Computed values

## clean Si0.75Ge0.25(001)-2×1, gain peak (mostly the Si-H stretch of SiH bonded to Ge and two Si) in the infrared difference spectrum (after less before, reacting groups only, field normal to the surface, 20 cm-1 line width) of the step SiH4(g) → SiH3* + H* (at the two atoms of one dimer (bare Si and bare Si)), 2.4 nm² cell
r2SCAN+rVV10 results
remark: the product may have lower forms
ω_harm: 2156 cm-1

## free pair of neutral technetium and rhodium atoms, lowest-energy state found, ratio of the interatomic potential to the unscreened nuclear repulsion
scalar-relativistic r2SCAN results
remark: not checked against measurements; r2SCAN's free Tc atom has a configuration that isn't the lowest in CCSD(T)
interatomic screening function at 1.6 Å separation: 0.000293
interatomic screening function at 1.8 Å separation: -3.34e-05
interatomic screening function at 2 Å separation: -0.000190

## reduced-density amorphous InGaZnO₄ (ρ = 5.53 g cm⁻³), H atom (neighbours Ga at 1.58 Å (which has 3 O), In at 2.13 Å (4 O); nearest O at 2.59 and 2.79 Å) at an O vacancy holding one H (charge 0; as H on metal; the missing O was bonded to 1 In and 2 Ga; nearest metals Ga at 1.7 Å, In at 2.3 Å, Ga at 2.5 Å, Ga at 3.5 Å and Zn at 3.6 Å)
HSE06 on r2SCAN geometries results
remark: not checked against measurements; a learned potential made the glass; it may ionize in a larger cell; this form is never the stable one in HSE06
isotropic hyperfine constant A_iso of ¹H: 50.3 MHz
¹H HFCC (smallest-magnitude principal component): 46.5 MHz
¹H hyperfine coupling tensor principal component (intermediate in magnitude): 48.0 MHz
¹H HFCC (largest-magnitude principal component): 56.4 MHz

## tetragonal RbAgF₃ (I4/mcm, no. 140), relaxed using the r2SCAN functional
HSE06 + Boltzmann transport with a constant mean free path results
remark: the same calculation in r2SCAN missed its lab check; the mean Hall coefficient's sign depends on the scattering that is assumed
ordinary RH at 295 K (H ∥ a, low-field limit, negative if electron-like): -9.38 ×10⁻¹⁰ m³/C
initial slope dρ_H/dB of the ordinary Hall resistivity at 295 K for B ∥ c (negative if electron-like): 8.60 ×10⁻¹⁰ m³/C
directional mean of the ordinary Hall coefficient for ωcτ ≪ 1 at 295 K (RH < 0 for electrons): -3.39 ×10⁻¹⁰ m³/C

## rupture of the Si–O linkage of Si(OH)₃-OSiH₃ (a molecular model of SiO₂) on attack by HF together with HCl in water, microsolvated by 3 additional H2O, c(preassociated etchant) = 1 mol/L, associative path
r2SCAN-D4/SMD//B3LYP-D4 results
remark: this method missed its lab check
activation free energy at 25 °C (largest rise from the reactants or any earlier minimum): 54.0 kJ mol⁻¹
log10(k_Eyring/s⁻¹) per bond at 25 °C with 1 mol/L pre-associated etchant: 3.3

## gas-phase reaction AuMe3(NH3) → AuMe3 + NH3
PBE0-D3(BJ) results
remark: this method missed its lab check
BDE at 298 K: 111.7 kJ mol⁻¹
ΔS of reaction at T = 298 K and p = 1 bar: 148 J/(mol K)

## gas-phase fragmentation of the MoO₂F₂⁻ anion to O⁻ and neutral MoOF₂
ωB97M-V//ωB97X-D3(BJ) results
remark: not checked against measurements; unsure, as CCSD(T) disagrees
dissociation energy at 0 K: 6.79 eV

## gaseous PhCOOH, name: benzoic acid
ωB97M-V//ωB97X-D3(BJ) results
C 2p contribution to the orbital from which the electron is removed in vertical ionisation: 96 %
root-mean-square radius of the orbital emptied on vertical ionisation: 1.8 Å

## tetragonal (P42/nmc) Hf₀.₅Zr₀.₅O₂:Y with Y at a cation-site fraction of 18.8% and compensating V_O at an O-site fraction of 4.69%, unstressed, disorder represented by a single Hf₁₃Zr₁₃Y₆O₆₁ quasirandom cell
r2SCAN+rVV10 results
remark: not checked against measurements; the tetragonal cell is distorted, and is tetragonal only on average; nearer to cubic than to tetragonal
ε∞ (mean): 4.72

## F-terminated β-Ga₂O₃(010) (11.6 F/nm²), ligand transfer F* + TiCl4 → Cl* + TiFCl3, which hands Cl to a top Ga atom (originally bonded to 3 F and 2 O; already with 1 Cl in place of as many F), simulation cell with a 1.37 nm² cross-section parallel to the surface
transition-state theory on rev-vdW-DF2//r2SCAN+rVV10 results
remark: r2SCAN+rVV10 missed its lab check on barriers; a higher saddle may lie on the way; a lower path may exist; the surface is metastable, as it has a lower form
log10 r (r in s⁻¹ per free site) from the gas phase at 1 Torr, 150 °C: 1.6
log10 r (r in s⁻¹ per free site) from the gas phase at 1 Torr, 250 °C: 1.2
log10 r (r in s⁻¹ per free site) from the gas phase at 1 Torr, 350 °C: 1.0
log10 of the unimolecular rate constant in s⁻¹ at 150 °C, adsorbed state to transition state: 3.2
log10 of the unimolecular rate constant in s⁻¹ at 250 °C, adsorbed state to transition state: 4.8
log10 of the unimolecular rate constant in s⁻¹ at 350 °C, adsorbed state to transition state: 5.9

## gaseous BH(NMe2), name: (dimethylamido)hydridoboron
B2GP-PLYP-D3(BJ)//ωB97X-D3(BJ) results
remark: not checked against measurements; the ion is at best metastable
adiabatic electron affinity (AEA): -0.22 eV
anion VDE: 0.03 eV

## a-HfO₂ slab with 6.7 surface OH per nm², reaction O-H* + Ru(tmm)(CO)3 → O-Ru(CO)3(tmm·H)* (Ru(tmm)(CO)3 = tricarbonyl(trimethylenemethane)ruthenium) at a full inhibitor layer of 3-hexyne (bound by hexyne + H* → C6H11*; 2.5 per nm²), cell footprint 1.19 nm²
optB88-vdW//r2SCAN+rVV10 results
remark: not checked against measurements; one patch of a glass that a learned potential made
saddle-point energy relative to the isolated reactants: 1.88 eV
reaction barrier from the adsorbed state: 2.67 eV
shift of the transition-state energy by the inhibitor, inhibited less uninhibited surface, each at its best site: 1.62 eV
ΔE_rxn (separated reactants → adsorbed products): 0.65 eV